With HISS, we obtain for O interstitial defect in amorphous InGaZnO4 (at a site where it rests at charge 0 as a peroxide ion, with O bonded to Ga at 1.98 Å, Zn at 2.23 Å, In at 2.25 Å, and O bonded to Ga at 1.97 Å, Zn at 2.43 Å) (remark: a learned potential made the glass; not checked against measurements, and a related check on crystals missed; a single hole may be bound too weakly; one site in one model) an effective correlation energy U of -0.33 eV.